| formula | space group | system | functional | remark | result |
|---|---|---|---|---|---|
| K$_2$CaHfSe$_4$ | P2/m | - | PET-MAD-S 1.6 (machine-learned potential) | - | volume 27.7 Å^3/atom |
| Co$_4$AsP$_3$Te$_4$ | Cm | - | TASK | - | density of electronic states g(E) within roughly 0.4 eV on either side of the Fermi level 0.205 states/eV per atom |
| AuCu$_2$Al | P4/mmm | - | TM | - | density of electronic states g(E) within roughly 0.2 eV on either side of the Fermi level 0.305 states/eV per atom; average electron speed at the Fermi level 10.69 10⁵ m/s |
| Ba$_2$Cu$_2$BiAs | P$\bar{6}$m2 | P$\bar{6}$m2 site ordering, fraction of unlike pairs = 50% | r2SCAN | - | density 6.780 g/cm^3; average nearest-neighbor distance ⟨d$_{NN}$⟩ 2.840 Å; a 9.060 Å; c lattice constant 9.449 Å |
| CsUO$_3$Br | P2$_1$/m | uniaxial ε_[010] = +3%, ε$_⊥$ = 0 | r2SCAN | - | average nearest-neighbor distance ⟨d$_{NN}$⟩ 2.295 Å; smallest first-neighbour distance of bromine 3.085 Å; first-shell Br bond distance (max.) 3.170 Å |
| TaVSi$_6$C$_8$ | Pm | under uniaxial strain of +3% in the [100] direction | optB88-vdW | - | calculated energy gap 0.00 eV |
| VHf$_3$S$_4$Te$_4$ | P3m1 | shear strain of +1.2% between the [11$\bar{2}$0] and [0001] directions | HSE06 | - | density of electronic states g(E) within roughly 0.4 eV on either side of the Fermi level 0.172 states/eV per atom; spin polarisation of the electronic states near the Fermi level 19.28 %; largest local magnetic moment (spin contribution) 1.946 μB |
| Ta2WCo5 | Pmmm | at 12 GPa | r2SCAN | - | a 3.570 Å; unit-cell edge length b 3.601 Å; c lattice constant 7.495 Å; density 14.48 g/cm^3; average nearest-neighbor distance ⟨d$_{NN}$⟩ 2.513 Å; smallest first-neighbour distance of cobalt 2.492 Å |
| Ga$_4$Al$_2$As$_3$Sb$_3$ | P3m1 | +1.5% (0001) biaxial strain | MACE-MPA-0 (machine-learned potential) | - | volume 27.2 Å^3/atom |
| Mg$_6$MnAs$_2$ | P$\bar{6}$2m | under uniaxial strain of +1.5% in the [0001] direction | HSE12s | - | magnetization M 0.48 μ_B/atom |
| Cu$_4$Sc$_4$Se$_7$S | Imm2 | - | PET-MAD-S 1.6 (machine-learned potential) | without LO-TO splitting | highest-frequency Γ mode without LO–TO splitting 336 cm^-1 |
| W$_2$Ge$_3$ | C2/m | - | PET-OMAD-S (machine-learned potential) | - | Voigt–Reuss–Hill shear modulus 66.42 GPa; Hill-averaged Young's modulus 174.3 GPa; polycrystalline Poisson's ratio ν (Hill average) 0.312; aggregate compressional wave velocity V$_P$ 4.567 km s⁻¹; S-wave velocity of the polycrystalline material 2.388 km s⁻¹; Debye temperature from elastic constants 311.2 K |
| Cd3HgS4 | Amm2 | - | LDA | - | volume 24.9 Å^3/atom |
| RuPd8 | I4/mmm | - | PET-OMat-S (machine-learned potential) | - | heat of formation 0.05 eV/atom |
| Ge$_3$Si$_6$C | Imm2 | - | r2SCAN | - | volume 18.7 Å^3/atom |
| CoPtAl$_6$ | P$\bar{6}$m2 | - | EAM (force field) | - | minimum optical phonon frequency ω$_{min}$ at the Γ point (imaginary modes negative) -27.13 cm^-1 |
| IrCo | I4$_1$/amd | - | PET-OMat-S (machine-learned potential) | - | Voigt–Reuss–Hill shear modulus 147.7 GPa; Hill-averaged Young's modulus 348.7 GPa; second-order elastic constant C$_{11}$ 315.6 GPa; second-order elastic constant C$_{12}$ 128.6 GPa; second-order elastic constant C$_{13}$ 105.8 GPa; second-order elastic constant C$_{33}$ 327.2 GPa |
| CF4 | C2/c | at 2 GPa | PET-OMAD-S+D3(BJ) (machine-learned potential) | without LO-TO splitting | highest-frequency Γ mode without LO–TO splitting 1264 cm^-1 |
| NbMo3 | Immm | - | HSE06 | - | volume 15.9 Å^3/atom |
| CoPtPd$_5$ | R3m | - | MACE-MPA-0 (machine-learned potential) | - | volume 14.9 Å^3/atom |
| Hg$_3$S$_2$Se | I$\bar{4}$m2 | - | revPBE0 | - | calculated energy gap 0.79 eV |
| RbBaRhF$_6$ | F$\bar{4}$3m | - | MN15-L | doubtful | hole eff. mass (directional harmonic avg.) 6.386 m₀ |
| Cu$_3$NO$_3$Se | R3c | - | PBEsol | - | minimum optical phonon frequency ω$_{min}$ at the Γ point (imaginary modes negative) 36.60 cm^-1 |
| Nb$_8$Mn | Fmmm | at 4 GPa | r²SCAN+rVV10 | - | density of electronic states g(E) within roughly 0.2 eV on either side of the Fermi level 1.079 states/eV per atom |